First-principles data

cubic Laves phase LuIr2 by DFT-r2SCAN => average interband ε2 from 800 to 2500 nm 61.5, average C_abs/V of a small sphere in water (λ = 700–1350 nm) 3.3 μm² per μm³, average C_abs/V of a small sphere in water (λ = 400–700 nm) 11.0 μm² per μm³
V2Pd (space group Fmmm) by DFT-PBEsol => cell volume per atom 13.5 Å³ per atom